Calculated properties

| compound | symmetry | case | theory | remark | result |
|---|---|---|---|---|---|
| tetragonal (P42/nmc) phase of Hf0.25Zr0.75O2 doped with Mg on 3.12% of cation sites, with 1.56% of the O sites vacant for charge compensation | - | zero pressure, one Zr24Hf7MgO63 SQS | r2SCAN+rVV10 | this method missed its lab check | ⟨ε^S⟩, static relative permittivity 51.9; smallest principal value of ε_r^S (static) 18.9; middle eigenvalue of the static dielectric tensor at fixed strain 66.0; largest principal static ε_r at constant strain 70.7 |
| reaction Si3H8* → SiH3SiH2* + SiH3* on Ni-terminated δ-Ni2Si(100) (axes b < a < c) precovered with 5.7 Cl per nm² | - | simulation cell of 1.05 nm² in the surface plane | harmonic transition-state theory on r2SCAN+rVV10//rev-vdW-DF2 | the same calculation in rev-vdW-DF2 missed its lab check on clean surfaces' barriers; an adsorbed state may be short-lived; it may split as it lands; only an estimate, as no saddle converged | log10 of the rate constant of the forward reaction in s⁻¹ at 200 °C 5.1; log10 of the rate constant of the forward reaction in s⁻¹ at 300 °C 6.3; log10 of the rate constant of the forward reaction in s⁻¹ at 400 °C 7.1 |
| thermal ALD of TiAl on Al-terminated γ-TiAl(110) from TiF4, then Al(C2H5)3 | - | doses: 10 Pa for 2 s then 100 Pa for 10 s, with 5 s purges | a mean-field microkinetic model on optB88-vdW//rev-vdW-DF2 (worse than guessing on published processes) | this model missed its lab check; saturation is unsure, as dense layers rebuild the surface; no growth of TiAl, with solid TiC favoured; that may be false, as this functional puts deposition too far uphill | net number of Al atoms deposited per unit area per cycle at 100 °C 0.00 atoms/nm² |
| Be-doped polar orthorhombic ZrO2 (Pca2₁) with Be on 3.12% of cation sites and charge-compensating vacancies on 1.56% of O sites | - | (001) film, equibiaxial strain +2%, one SQS realization (Zr31BeO63), lowest unconstrained path found for polarization switching in 32 f.u. | r2SCAN+rVV10 | not checked against measurements; the path passes a structure below both polar states; the saddle is unconfirmed | barrier height for polarization switching 11.7 meV per formula unit |
| clean m-HfO2(001) | - | surface Hf atom (bonded to 6 O, and to Cl of the adsorbate; 1.1 Å below the adsorbate-free surface's top heavy atom; one of 2 alike) beside intact adsorbed AlCl3, 0.95 nm⁻² coverage | HSE06 ΔSCF on r2SCAN+rVV10 geometries | its lab check passed, but had no case like this; the surface is metastable, as it has a lower form; its calibration, in a metal, may not carry over; at best metastable, as a reacted form is lower; less sure for a transition metal in a compound | Hf 4f7/2 BE (vs. E_vac of the adsorbate-free surface, one-point calibration to experiment) 22.34 eV |
| m-ZrO2 | - | gallium-silicon pair (Ga_Zr–Si_Zr), charge -1, atom: Ga with 6 O at 1.92 to 2.09 Å, part of the defect | r2SCAN | - | Ga Bader charge q (ground state) 2.00 e |
| rutile-phase GeO2 (space group P42/mnm) with 4.17% of the Ge atoms replaced by Ce (1.5×10²¹ cm⁻³) | - | periodic neutral doping, host r2SCAN lattice, site symmetry 2/m 2/m 2/m, without spin-orbit coupling | HSE06 on r2SCAN geometries | this method missed its lab check; another form is close in energy, and other methods may prefer it | computed doping-induced change in the separation of the host-like conduction and valence band edges 0.260 eV |
| Co interstitial in a-Al2SiO5 | - | +2 charge state, average over supercells | r2SCAN+rVV10 on r2SCAN geometries | not checked against measurements; a learned potential made the glass | migration energy barrier to a distance of 10 Å, referenced to the lowest site 2.38 eV |
| clean (0001) surface of cobalt | - | surface Co atom (bonded to 9 Co, and to C and 2 Co of the adsorbate; 0.1 Å above the adsorbate-free surface's top heavy atom) beside the adsorbed product of the step CCTBA → CO* + C11H10Co2O5* (CCTBA dissociates at its Co-C bond), 1.19 nm⁻² coverage | r2SCAN ΔSCF on r2SCAN+rVV10 geometries | its lab check passed, but had no case like this; its calibration, in a metal, may not carry over; the product may have lower forms; about the mean of a spin-split line | Co 2p3/2 core-level binding energy (CLBE, Fermi-level reference, aligned to one measured peak) 778.39 eV |
| CoSi | P213 | free-standing 0.62 nm thick (110) film, 12 atomic layers, both faces Si-terminated and cut 0.58 Å above the next Co/Si layer, with 3.7 F atoms/nm² adsorbed in an ordered layer on the top face | r2SCAN | magnetic here, unlike the bulk, perhaps spuriously; functionals differ widely on its moments | density of states at the Fermi energy per conductor atom 0.0942 states/(eV atom) |
| Si | Fd-3m | (310) surface, 18.1 Å slab, with a stepped cut in a cell of 10.18 × 10.18 Å at 115°, on one of the slab's two faces, for the Si atom 0.70 Å below the outermost atom | r2SCAN | - | net Bader charge -0.02 e; nearest-neighbor Si-Si distance 2.469 Å |
| oxygen vacancy close to the interface between amorphous SiO2 and (-201) β-Ga2O3 | - | site 2.9 Å inside β-Ga2O3, measured from interface 1, coordinated by 4 Ga | TASK | one site in one model; the same calculation in HSE06 missed its lab check | effective U for charge state 0 1.90 eV |
| short-circuited TiN(111)/Hf0.5Zr0.5O2(001)/TiN(111) capacitor with a polar Pca2_1 film and Ti-terminated electrodes | - | 8 cation planes thick, ordered alloy, rock-salt TiN strained to fit the film, abrupt single-domain model, polarization counted from cubic fluorite, with Zr in place of all the outermost cations at its top interface, polarized away from the top interface | r2SCAN+rVV10 | not checked against measurements; the film became distorted at an interface | electric field across the film thickness (negative when opposing the polarisation) -3.4 MV/cm |
| CH3O on O-precovered Ru(0001) (5.9 O/nm²) | - | simulation cell of 1.02 nm² in the surface plane | rev-vdW-DF2 | - | shortest adsorbate-to-substrate O–Ru bond distance 2.13 Å; C–H bond distance in the adsorbate 1.10 Å; C–O bond distance in the adsorbate 1.44 Å |
| the gas-phase insertion InF3 + GeH2 → In(GeH2F)F2 | - | - | ωB97X-D3(BJ) | - | interatomic distance of the former In–F bond in the product 3.39 Å; Mayer bond order of the broken In-F bond in the product 0.03; newly formed In–Ge bond distance in the product 2.55 Å; Mayer bond index for the In-Ge bond formed in the product 0.90; newly formed Ge–F bond distance in the product 1.75 Å; Mayer bond index for the Ge-F bond formed in the product 0.91 |
| non-crystalline In–Ga–Zn oxide with [In]:[Ga]:[Zn] = 1:3:2 | - | O atom (bonded to 2 Ga and 1 Zn; 2.79 Å from the defect) at an O vacancy (charge +2; the missing O was bonded to 2 Ga and 1 Zn; nearest metals Ga at 2.0 Å, Zn at 2.2 Å, Ga at 2.2 Å, Ga at 2.9 Å and Ga at 2.9 Å) | r2SCAN | not checked against measurements; a learned potential made the glass; without the cell's charged background, about 0.2 eV higher per unit of positive charge; with the core hole its sign may differ | initial-state O 1s core-level shift (CLS) from the mean O binding energy in the defect-free film 0.36 eV; initial-state oxygen 1s core-electron binding energy minus that of the same atom without the defect 0.38 eV |
| aqueous cleavage of the Si-Si bond of SiF-Si at a corner of a ten-atom silicon cage capped with H, as on a (111) face (a cluster model of silicon), by HF2⁻ with NH4⁺ | - | 3 more waters included explicitly, 1 mol dm⁻³ etchant with its components already associated, proceeds associatively | ωB97M-V/SMD//B3LYP-D4 | this method missed its lab check | electronic energy of the reactant complex relative to the isolated reactants -27.6 kJ/mol; electronic energy change from the isolated reactants to the first TS (silicon–fluorine bond formation and hydrogen transfer) -6.4 kJ/mol; ΔE_elec of the first intermediate (adduct) vs. separated reactants -25.1 kJ/mol; relative electronic energy of the second intermediate (bond cleaved, new group at the center, separated reactants set to zero) 18.6 kJ/mol; electronic energy of TS3 (2 H transfers) relative to the separated reactants 41.9 kJ/mol; E_elec(PC) rel. to isolated reactants -142.2 kJ/mol |
| HfSiO4 | I41/amd | Co on Hf's site, charge -1, spin 2, about C2v symmetry, nucleus: Co with 6 O at 2.03 to 2.12 Å, part of the defect and with the most spin | DD-PBE0 on HSE06 geometries | not checked against measurements | e²Qq/h (⁵⁹Co) 219 MHz |
| CuAu-I ordered InGaAs2 | - | beryllium-tellurium pair (Be_Ga–Te_As), In and Ga in alternate (001) planes (the real alloy is mostly random), charge 0, atom: Be with 3 As at 2.27 to 2.29 Å and 1 Te at 2.56 Å, part of the defect | HSE06 ΔSCF on r2SCAN geometries | such values missed their lab check, which had only other elements; one k-point can split like atoms by about 0.3 eV | Be 1s BE shift referenced to the beryllium-on-gallium defect with charge -1 0.44 eV |
| the reaction AlCpI2* → AlI2* + (Cp)* on Al/Rh-terminated RhAl(110) | - | - | harmonic transition-state theory on RPBE//rev-vdW-DF2 | the barrier may be far too high, as the path may not begin at the reactant's lowest pose; only an estimate, as no saddle converged | log10 of the reactive sticking coefficient at 300 °C -0.9 |
| a free-standing (111) film of 6 cation layers cut from monoclinic (P21/c) Hf0.5Zr0.5O2 | - | Hf and Zr in alternate planes, bare, doped with 2 Y for Hf and 1 O vacancy per 49 Å² cell, dopants in the middle layers | one-shot HSE06 on r2SCAN+rVV10 orbitals and geometries | not checked against measurements; the k-mesh can miss a band edge | ionisation potential referenced to the higher of the two faces' vacuum levels 7.87 eV; ionization energy of the surface with the lower vacuum level 7.63 eV; χ (face with higher E_vac) 2.68 eV; EA (lower-vacuum-level face) 2.44 eV; computed E_gap (counting any surface states) 5.19 eV |
| non-crystalline In–Ga–Zn oxide with [In]:[Ga]:[Zn] = 3:1:1 | - | O atom (bonded to 2 In and 1 Ga at 1.83 to 2.19 Å), non-defective cell, melt-quench realization 5 | LAK on r2SCAN geometries | such values missed their lab check; a learned potential made the glass | oxygen-17 quadrupolar coupling C_Q 4.49 MHz |
| transition state of the gas-phase silylation Ni(dmap)2 + Si2H6 → Ni(SiH3)(dmap) + SiH3OCH(CH2N(CH3)2)(CH3) | - | triplet path; dmap: 1-dimethylamino-2-propoxide | ωB97X-D3(BJ) | - | r(Ni–O) for the bond being broken 2.01 Å; Ni-O Mayer bond order (breaking bond) 0.66; length of the breaking Si–Si bond 2.60 Å; Si-Si Mayer bond order (breaking bond) 0.61; Ni···Si separation in the nascent bond 2.43 Å; Mayer bond order of the forming Ni-Si bond 0.52 |
| ZrSSe-on-GaSe bilayer, AbbA BaC stacked, with the ZrSSe layer ordered S-Zr-Se upward | - | sites labeled bottom to top, uppercase for anions and lowercase for cations, strained to the same lattice parameter | rev-vdW-DF2 | not checked against measurements | computed E_gap 0.69 eV |
| α-quartz SiO2(10-10) with 7.6 vicinal silanols per nm² | - | surface Si atom (bonded to 3 O, and to O of the adsorbate; 1.4 Å below the adsorbate-free surface's top heavy atom) beside reacted atomic O (turned into HO2 (with OH from the slab, on Si)), 0.76 nm⁻² coverage | r2SCAN ΔSCF on r2SCAN+rVV10 geometries | its lab check passed, but had no case like this; other products may be lower | Si 2p3/2 BE (vs. E_vac of the adsorbate-free surface, one-point calibration to experiment) 108.87 eV; Si 2p3/2 core-level shift with respect to the substrate line 0.08 eV; Si 2p3/2 BE shift from the substrate line (initial-state part only) -0.02 eV; core-hole screening contribution to the Si 2p3/2 BE shift relative to the substrate signal 0.10 eV |
| HfZrO4 | Pc | La on Hf's site, net spin 3 μB at charge +2 and 2 μB at charge +1 | r2SCAN + one-dimensional multiphonon theory with HSE06 coupling | the same atoms are lower as another defect; the spin is unsure; one charge would lose its carrier to a band; the host also self-traps holes; from an extrapolated curve; such values missed their lab check badly, and real capture can be far faster | direct nonradiative multiphonon hole capture cross section at T = 300 K, initial charge state +1 4.5e-22 cm² |
| gas-phase ligand exchange Co(Me-amd)2 + Al(CH3)3 → Co(Me-amd)(CH3) + Al(Me-amd)(CH3)2 | - | Me-amd: N,N'-dimethylacetamidinate | r2SCAN-D4//ωB97X-D3(BJ) | not checked against measurements | transition-state enthalpy at 298 K relative to the separated reactants, quartet path, step 1 of 2 -103.1 kJ/mol |
| interstitial O in amorphous In-Ga oxide (In:Ga = 1:2) | - | - | HSE06 | a learned potential made the glass; not checked against measurements; it may sooner change its charge at most sites; a lower hop is often missed | standard deviation over sites of the lowest single-hop barrier (charge 0, the O-O bond passes to another pair of O) 0.20 eV |
| non-crystalline In–Ga–Zn oxide with [In]:[Ga]:[Zn] = 1:1:2 | - | O atom (bonded to 2 In and 2 Zn; 3.07 Å from the defect) at interstitial H (charge -1; as H on metal; nearest metals Zn at 1.7 Å, Zn at 1.8 Å, Zn at 2.8 Å, Zn at 3.0 Å and In at 3.0 Å) | LAK on r2SCAN geometries | such values missed their lab check; a learned potential made the glass; usually not the lowest form at this charge | oxygen-17 quadrupolar coupling C_Q 2.36 MHz |
| non-crystalline In–Ga–Zn oxide with [In]:[Ga]:[Zn] = 2:3:1 | - | O atom (neighbours Ga at 1.80 Å (which has 4 O), In at 2.09 Å (5 O), In at 2.15 Å (5 O); 3.24 Å from the defect) at an O vacancy (charge +2; the missing O was bonded to 2 Ga and 1 Zn; nearest metals Ga at 1.7 Å, Ga at 2.3 Å, Zn at 2.5 Å, Ga at 3.4 Å and Zn at 3.7 Å) | HSE06 on r2SCAN geometries | such values missed their lab check; a learned potential made the glass; includes a lasting rearrangement of the glass | oxygen-17 quadrupolar coupling C_Q 5.31 MHz; quadrupole asymmetry parameter η 0.72 |
| gaseous TeCl(OtBu) | - | name: (tert-butoxo)chlorotellurium | binary-encounter-Bethe (BEB) theory on G0W0 levels//ωB97X-D3(BJ) | not checked against measurements | electron kinetic energy at the ionisation cross-section peak (E_peak) 70 eV |
| Ge(111), with one H on each top Ge atom | - | etch step (*Ge)SiH2F → *GeF + SiH2(g) (SiH2 leaving), 1.25 nm² cell | r2SCAN+rVV10 | other bonds change too; the saddle covers only part of the step | Ge-F distance at the transition state (a bond that the reaction forms) 2.06 Å; scissile Si–F bond length in the transition structure 1.79 Å; scissile Si–Ge bond length in the transition structure 2.96 Å |